{"compound": "amorphous In-Ga-Zn oxide (In:Ga:Zn = 4:1:1)", "system": "O atom (bonded to 2 In and 2 Zn; 3.50 Å from the defect) at interstitial H (charge -1; as a hydroxyl; nearest metals In at 2.3 Å, Zn at 2.4 Å, In at 2.6 Å, In at 2.7 Å and In at 3.4 Å)", "method": "r2SCAN", "remark": "not checked against measurements; a learned potential made the glass; it may ionize in a larger cell; metals trap two of the electrons, and in HSE06 such forms are almost never as stable as charge +1; includes a lasting rearrangement of the glass; without the cell's charged background, about 0.2 eV higher per unit of positive charge; with the core hole its sign may differ", "O 1s XPS binding energy shift (initial-state approximation) referenced to the mean of all O sites in the defect-free film [eV]": 0.27, "initial-state O 1s core-level binding energy shift relative to the same atom in the defect-free structure [eV]": -0.23}
{"compound": "isolated Ir⁰–Ir⁰ atom pair", "system": "lowest-energy electronic solution found", "method": "scalar-relativistic r²SCAN", "E_HOMO at R = 1.6 Å [eV]": -4.64, "E_HOMO at R = 1.8 Å [eV]": -4.64, "E_HOMO at R = 2 Å [eV]": -4.83, "E_HOMO at R = 2.2 Å [eV]": -4.78}
{"compound": "amorphous HfO2 with 6.7×10¹⁴ OH/cm²", "system": "reaction [C2H3O2]* + Hf(OtBu)4 → OtBu* + [C2H3O2]Hf(OtBu)3* (Hf(OtBu)4 = tetrakis(tert-butoxo)hafnium) at a full inhibitor layer of acetic acid (bound by AcOH + OH* → C2H3O2* + H2O; 6.7 per nm²), less one molecule per cell,, 1.19 nm² slab cell, gas phase at 10 Pa", "method": "transition-state theory on optB88-vdW//r²SCAN+rVV10", "remark": "not checked against measurements; crowded by its periodic images; from a constrained structure, not a true saddle; one patch of a glass that a learned potential made; other bonds change too; the product can fall back, so it assumes a further step that takes 1 s; with estimated vibrations", "log10 of the net rate per site in s⁻¹ at 150 °C, ignoring competing reactions": -10.8, "log10 of the net rate per site in s⁻¹ at 250 °C, ignoring competing reactions": -9.9, "log10 of the net rate per site in s⁻¹ at 350 °C, ignoring competing reactions": -10.5}
{"compound": "bilayer of a-Al2O3 on top of a-In3GaZn2O8", "system": "O atom (bonded to 2 Zn at 1.95 to 1.96 Å and 2 In at 2.10 to 2.31 Å; 1.7 Å into the amorphous In3GaZn2O8 from the interface) in a stack", "method": "r²SCAN ΔSCF on HSE06 geometries", "remark": "atoms' shifts narrowly missed their lab check; one small model of the interface", "E_B − ⟨E_B⟩ for O 1s (average taken inside the amorphous In3GaZn2O8) [eV]": 0.58}
{"compound": "amorphous WO3 with 4.1 OH/nm² (model of the native oxide on W)", "system": "reaction MoCl5 → MoCl4* + Cl*, 1.46 nm² slab cell, gas phase at 10 Pa", "method": "transition-state theory on HSE06-D3(BJ)//r²SCAN+rVV10", "remark": "r2SCAN+rVV10 missed its lab check on sticking probabilities; one patch of a glass that a learned potential made; the saddle may be that of another motion; with estimated vibrations", "log10 of the forward rate constant from the adsorbed state (s⁻¹) at 250 °C": 8.6}
{"compound": "decomposition of surface-bound SiH2I2 to surface-bound SiH2I and iodine adatom on Mo(111)", "method": "harmonic transition-state theory on r²SCAN+rVV10//rev-vdW-DF2", "remark": "the same calculation in rev-vdW-DF2 missed its lab check on barriers; it probably has a faster way to split; no saddle, as the path falls straight to the products; a reactant or product has no intact minimum; further bonds break past the saddle", "log10 of the forward rate constant in s⁻¹ at 200 °C": 10.1, "log10 of the forward rate constant in s⁻¹ at 300 °C": 10.6, "log10 of the forward rate constant in s⁻¹ at 400 °C": 10.9, "log10 of the fraction of gas-phase collisions with the surface that lead to reaction at 300 °C": 0.0}
{"compound": "aqueous [Ga(C2H4N4)(H2O)5]³⁺", "system": "octahedral, singlet, ligand bound by 1 ring N, protonated at ring N; ligand, in any protonation state: 3-amino-1,2,4-triazole", "method": "B3LYP-D4/C-PCM with no outer waters", "highest harmonic vibrational frequency [cm⁻¹]": 3788}
{"compound": "an O vacancy in amorphous InGaZnO4 of low density (4.75 g/cm³)", "system": "168-atom sample no. 3", "method": "HISS + transition-state theory with r²SCAN prefactors", "remark": "a learned potential made the glass; not checked against measurements", "E_a from an Arrhenius fit of the defect diffusivity over 100–400 °C, charge state +2 [eV]": 1.66, "log10 D_0 (cm²/s), q = +2, 100–400 °C": -0.9}
{"compound": "W substituting for Al at the Σ3 (112)[1-10] symmetric tilt grain boundary in CsCl-type RuAl", "system": "solute concentration per unit boundary area: 4.59 nm⁻²", "method": "LAK + Landauer transport", "remark": "the same calculation in r2SCAN missed its lab check on pure metals' clean boundaries; may not be converged", "increase in resistance-area product over the clean boundary [fΩ m²]": 0.526, "resistance–area product (RA) [fΩ m²]": 1.22, "R̄ [%]": 62.5, "areal Landauer conductance [×10¹⁵ S/m²]": 0.5112}
{"compound": "N at the Cu(111)/β-Si3N4(0001) coincidence interface", "system": "substitutional at the most loosely packed Cu site, 0.50 nm² per solute, 9:1 supercell matching, rotation 0°, in-plane strain in Si3N4 of -0.3% and -0.3%", "method": "r2SCAN", "remark": "not checked against measurements; an idealized interface, with no sites tried inside the Si3N4", "solute trapping energy relative to an interstitial site in bulk Cu, negative if trapped [eV]": 0.36}
{"compound": "dissociative electron ionisation of an isolated Co(CO)2(NO) molecule into Co(CO)(NO)⁺, neutral CO and 2 outgoing electrons", "method": "r²SCAN-D4//ωB97X-D3(BJ)", "remark": "not checked against measurements", "thermodynamic threshold (T = 0 K) [eV]": 9.70}
{"compound": "wolfram", "space_group": "Im-3m, no. 229", "system": "ruthenium diffusing by the vacancy mechanism, substitutional on the W site, paired with V_W", "method": "RPBE on r²SCAN geometries", "remark": "the same calculation in r2SCAN missed its lab check on differences between solutes", "Q with thermal equilibrium vacancies [eV]": 4.35, "activation energy for diffusion with a frozen-in vacancy concentration [eV]": 1.11}
{"compound": "bare Ag(111)", "system": "ordered monolayer of the thiol C11H24S (R-SH → RS* + ½ H2, R = undecyl), 3.97 molecules per nm², 2 per cell", "method": "r²SCAN+rVV10 on rev-vdW-DF2 geometries", "remark": "this kind of calculation missed its lab check; without the metal adatoms that real thiolates bind; such changes were mostly too negative", "overlayer-induced change in work function ΔW [eV]": -0.64}
{"compound": "amorphous Ga-Zn oxide (Ga:Zn = 2:1)", "system": "O atom (bonded to 3 Ga; 2.84 Å from the defect) at an O vacancy holding one H (charge -1; as H on metal; the missing O was bonded to 2 Ga and 1 Zn; nearest metals Ga at 1.3 Å, Ga at 2.0 Å, Zn at 2.1 Å, Ga at 3.1 Å and Ga at 3.3 Å)", "method": "LAK on r²SCAN geometries", "remark": "such values missed their lab check; a learned potential made the glass; metals trap two of the electrons, and in HSE06 such forms are almost never as stable as charge +1", "C_Q(¹⁷O) [MHz]": 5.72}
{"compound": "an adlayer of NO on Si-terminated C54-TiSi2(111)", "system": "1.36 nm² cell", "method": "optB88-vdW//rev-vdW-DF2", "remark": "not checked against measurements; at best metastable in rev-vdW-DF2; lies above a mixture of thinner and denser layers in rev-vdW-DF2", "ΔE_ads per adsorbate (mean, 5.9 nm^-2, negative = exothermic) [eV]": -2.36}
{"compound": "a free-standing (110) film of 6 cation layers cut from tetragonal (P42/nmc) ZrO2", "system": "indexed on a 3.6 × 3.6 × 5.2 Å cell, at +3% biaxial strain, bare, held to its symmetry", "method": "HSE06 on r²SCAN+rVV10 geometries", "remark": "not checked against measurements; keeps its phase only while its symmetry is held; the k-mesh can miss a band edge", "two-surface average ionization energy (IE) [eV]": 7.72, "electron affinity χ (two-surface average) [eV]": 3.36, "calculated E_gap (counting any surface states) [eV]": 4.35}
{"compound": "amorphous Hf0.5Zr0.5O2 on amorphous SiO2", "system": "O atom (bonded to 2 Si at 1.63 to 1.64 Å with an angle of 129°; 6.0 Å into the amorphous SiO2 from the interface) in a stack", "method": "r²SCAN ΔSCF on HSE06 geometries", "remark": "atoms' shifts narrowly missed their lab check; one small model of the interface; includes this model's interface dipole", "E_B − ⟨E_B⟩ for O 1s (average taken inside the amorphous Hf0.5Zr0.5O2) [eV]": 1.87}
{"compound": "wurtzite-type GaN with zinc substituted on 4.17% and zirconium on 4.17% of the cation sites", "system": "zero stress, one Ga44Zn2Zr2N48 special quasirandom structure (SQS)", "method": "PBEsol", "remark": "the same calculation in r2SCAN+rVV10 missed its lab check", "electronic dielectric constant in the basal plane": 6.03, "ion-clamped dielectric constant parallel to c": 6.25}
{"compound": "fluorinated m-HfO2(-111), F areal density 18.3 × 10¹⁴ cm⁻²", "system": "reaction Hf* + 4 F* + 3 Hacac(g) → Hf vacancy + HfF(acac)3(g) + 3 HF(g) at a top Hf atom (originally bonded to already come out onto the surface, 6.3 Å from its site, and has 6 F), rebuilt surface geometry, in-plane cell area 1.31 nm²", "method": "r²SCAN+rVV10", "remark": "this method missed its lab check on which materials etch; the surface has many rebuilt forms, and lower ones may exist; the surface is metastable, as it has a lower form", "overall reaction energy per atom removed [eV]": 2.54}
{"compound": "carborundum", "space_group": "P63mc, no. 186", "system": "recoil event initiated on the carbon sublattice, 4H, [0.59 -1 0.41 -0.04] PKA from one of the symmetry-inequivalent sites, CN = 4 (Si), 192-atom box, 0 K, E_PKA = 29.7 eV, 34° off a NN direction, impact parameter b = 0.4 Å for C at 3.0 Å downrange, single run", "method": "r²SCAN molecular dynamics", "recoil atom displacement after 272.57 fs [Å]": 4.18}
{"compound": "HCHO on Al/Co-terminated CoAl(110)", "method": "detailed balance with unit sticking on r²SCAN+rVV10//rev-vdW-DF2", "remark": "the same calculation in rev-vdW-DF2 missed its lab check on binding energies; the slab's lower magnetic state isn't used", "lg(k_des/s⁻¹) at T = 200 °C": -4.4, "lg(k_des/s⁻¹) at T = 300 °C": -0.6, "lg(k_des/s⁻¹) at T = 400 °C": 2.1}
{"compound": "one Sb atom on free-standing pristine monolayer 1H-MoS2", "method": "HSE06+rVV10 on r²SCAN+rVV10 geometries", "remark": "the same calculation in r2SCAN+rVV10 missed its lab check", "E_sheet + E_free atom − E_sheet+atom at the most stable site [eV]": 0.30, "energy at the penetration transition state, referenced to the free atom [eV]": 5.09}
{"compound": "Si(100)-(2×1), with one H on each dimer atom", "system": "Al atom (bonded to H and 3 Cl) of intact adsorbed AlCl3, coverage 0.85 per nm²", "method": "r²SCAN ΔSCF on r²SCAN+rVV10 geometries", "remark": "not checked against measurements", "E_B(Al 2p3/2) − E_B(Al 2p3/2 of Al bonded to 3 Cl in gas-phase AlCl3) [eV]": -2.78, "Al 2p3/2 CLS in the initial-state approximation, relative to Al bonded to 3 Cl in an isolated AlCl3 molecule [eV]": -0.95, "Al 2p3/2 core-level shift minus its initial-state part, relative to Al bonded to 3 Cl in gas-phase AlCl3 [eV]": -1.83}
{"compound": "alpha-quartz silicon(IV) oxide", "space_group": "P3221, no. 154", "system": "nitrogen dopant on an oxygen site next to an interstitial fluorine atom, charge +1, spin 1/2, about C1 symmetry, nucleus: O with 2 Si at 1.59 to 1.63 Å, 2.64 Å from the atom with the most spin", "method": "HSE06", "Fermi contact hyperfine coupling a_iso of ¹⁷O [MHz]": -4.02, "¹⁷O dipolar hyperfine coupling T (A∥ = a_iso + 2T) [MHz]": -2.51, "eQV_zz/h at the ¹⁷O nucleus [MHz]": -5.29, "quadrupole asymmetry parameter": 0.18, "integrated spin magnetization in the atom's Voronoi volume [electrons]": 0.012, "s-orbital spin population in the atom's PAW sphere [electrons]": 0.001}